DFT results

Calculations on an O atom (of a hydroxyl; neighbours Zn at 2.10 Å (which has 3 O), In at 2.30 Å (6 O), In at 2.36 Å (6 O); H at 0.981 Å; 0.98 Å from the defect) at interstitial H (charge -1; as a hydroxyl; nearest metals In at 2.6 Å, Zn at 2.8 Å, In at 2.8 Å, In at 2.9 Å and In at 3.0 Å) in amorphous In-Ga-Zn oxide (In:Ga:Zn = 3:1:1) with HSE06 on r2SCAN geometries (remark: such values missed their lab check; a learned potential made the glass; it may ionize in a larger cell; metals trap two of the electrons, and in HSE06 such forms are almost never as stable as charge +1; includes a lasting rearrangement of the glass) yield a quadrupole coupling C_Q of ¹⁷O of -5.70 MHz and a field-gradient asymmetry η of 0.30. Calculations on solute La atoms in Ta₂C (space group P3̄m1) (chemical potentials bounded by the elemental phases or spontaneous vacancy formation, competing compounds not considered) with PBEsol on r2SCAN geometries (remark: the same calculation in r2SCAN missed its lab check) yield an equilibrium activation energy of diffusion by Ta vacancies, from its most stable site (Ta-rich) of 7.83 eV and an equilibrium activation energy of diffusion by Ta vacancies, from its most stable site (C-rich) of 6.83 eV. With HSE, we obtain for a complex of Zr-site Nb and Zr-site Si (Nb_Zr–Si_Zr) in monoclinic ZrO₂ (space group P2₁/c) (charge -1, spin 1, about C1 symmetry, nucleus: O with 3 Zr at 2.14 to 2.22 Å and 1 Nb at 2.21 Å, 2.21 Å from the atom with the most spin) a principal ¹⁷O hyperfine value (smallest in size) of 1.95 MHz, a principal ¹⁷O hyperfine value (middle in size) of -3.83 MHz, a principal ¹⁷O hyperfine value (largest in size) of 4.61 MHz and a core-polarization part of the isotropic ¹⁷O hyperfine coupling of 0.82 MHz. With LAK on r2SCAN geometries, we obtain for an H atom (neighbours Ga at 1.60 Å (which has 4 O), Zn at 1.82 Å (5 O); nearest O at 2.41 and 2.47 Å) at interstitial H (charge -1; as H on metal; nearest metals Ga at 1.6 Å, Zn at 1.8 Å, Ga at 2.9 Å, Ga at 3.2 Å and Zn at 3.2 Å) in amorphous GaZnO_x (Ga/Zn = 2/1) (remark: such values missed their lab check, which had only other elements; a learned potential made the glass; usually not the lowest form at this charge) a quadrupole coupling C_Q of ²H of 0.079 MHz and a field-gradient asymmetry η of 0.18.